HSE06 on r2SCAN geometries run on silicon [Fd-3m, no. 227], substitutional B on the Si site at the Lomer dislocation core, Burgers vector 1/2⟨110⟩, line along ⟨110⟩, glide plane (001), core structure: 5/7 ring, one defect per 15.4 Å of line (remark: the same calculation in r2SCAN missed its lab check; the crystal between the cell's cores is strongly sheared) finished: segregation energy to the dislocation with EF at VBM + 0.23 eV, sign chosen so that positive means attraction = 0.86 eV, segregation energy to the dislocation with EF at VBM + 0.93 eV, sign chosen so that positive means attraction = 0.86 eV